DFT results

## monoclinic SiO₂ in Cc, -0.75% biaxial strain in the (001) plane
HSE06 results
remark: doubtful
m_h* (harmonic average over directions): 2.361 m_e

## cubic Cd₄Te₃Se in P4̄3m, +1.6% biaxial strain in the (001) plane
PBEsol results
m_h* (harmonic average over directions): 0.120 m_e
strain energy: 1.974 meV/atom
average in-plane stress (σ_xx + σ_yy)/2 (tensile > 0): 0.644 GPa

## tetragonal Ge in P4₃2₁2, +0.5% biaxial strain in the (001) plane
PBEsol results
m_h* (harmonic average over directions): 0.264 m_e
strain energy: 0.473 meV/atom
average in-plane stress (σ_xx + σ_yy)/2 (tensile > 0): 0.759 GPa
experiment: unstrained Ge (Fd-3m): hole mass = 0.37 m_e (averaged mass)

## hexagonal PbCsSiO₃F in P6̄m2
LAK results
remark: doubtful
m_h* (harmonic average over directions): 0.892 m_e

## triclinic Li₂NaCs₂Br₅ in P1̄
LDA results
m_h* (harmonic average over directions): 1.211 m_e

## tetragonal CS₂ in P4₂/mnm
rVV10 results
remark: doubtful
m_h* (harmonic average over directions): 1.052 m_e

## tetragonal AuCsBr₂I in I4/mmm
GAM results
m_h* (harmonic average over directions): 1.768 m_e

## CdSiP2 in I-42d
LDA results
m_h* (harmonic average over directions): 0.252 m_e
experiment: hole mass = 0.7 m_e (chalcopyrite)

## monoclinic TlAuCl₄ in C2/m
HSE06 results
remark: doubtful
m_h* (harmonic average over directions): 1.605 m_e

## tetragonal ScYOS₂ in P4/nmm
r2SCAN results
remark: doubtful: the gap is so narrow that the bands may be inverted
m_h* (harmonic average over directions): 0.920 m_e

## triclinic C₇H₅Br₂NO₂ in P1̄, +2% uniaxial strain along [010], other dimensions held
r2SCAN+D3(BJ) results
m_h* (harmonic average over directions): 2.820 m_e
strain energy: 0.405 meV/atom
uniaxial stress (tension positive): 0.519 GPa

## MgCdHg2S4 in R3m
HLE17 results
m_h* (harmonic average over directions): 0.412 m_e